Simulation summary

Task: estimate the DFT-r2SCAN result for MnGaSi (space group I4/mmm).
Answer: r2SCAN λ⟨ω²⟩ with spin-orbit correction where applied 221 meV² and logarithmic moment ω_log of the Eliashberg spectral function at the r2SCAN level, after any spin-orbit correction 20.2 meV